DFT results

## trigonal Mg$_{6}$S$_{4}$TeSe (P3)
MS2 results
remark: doubtful: it includes the strain energy of another functional's geometry
formation energy referenced to the P31m phases of Mg$_{3}$S$_{2}$Se and Mg$_{3}$S$_{2}$Te: -0.723 meV per atom